Simulation summary

DFT (LDA) predicts that ordered Zr₀.₂₅Ti₀.₇₅N (Imma) (remark: doubtful: it includes the strain energy of another functional's geometry) has an energy relative to the P4/mmm ordering of -0.199 meV/atom.
DFT-r2SCAN gives CsSnI₂Br perovskite (P4/mmm) (Pmmm-type ordering) an energy relative to the P4/mmm ordering of 0.010 meV/atom.
PET-OMat-S (machine-learned potential) gives CrNbN2 (R-3m) an energy relative to the P4/mmm ordering of -33.51 meV/atom.
r²SCAN+rVV10+SOC predicts that Sn₃PbSeS₃ (Pm3̄m) (remark: doubtful: it includes the strain energy of another functional's geometry) has an energy relative to the P4/mmm ordering of -6.156 meV/atom.
DFT-PBEsol gives CaMgO2 (Fd-3m) (remark: doubtful: it includes the strain energy of another functional's geometry) an energy relative to the P4/mmm ordering of -69.70 meV/atom.
DFT-PBEsol gives Hf₂TaNbC₄ (I4/mmm) (remark: doubtful: it includes the strain energy of another functional's geometry) an energy relative to the P4/mmm ordering of 4.471 meV/atom.
PET-MAD-S 1.6 (machine-learned potential) predicts that ZrNbN2 (R-3m) has an energy relative to the P4/mmm ordering of -22.40 meV/atom.